Formula & Space group & Case & Theory & E_form [eV] \\
\hline
Al3Cu2Co & P3m1 & neutral Co antisite on the Al site (next to 9 Al and 3 Co), 54-atom cell, from the pure elements & DFT-r2SCAN & 0.10 \\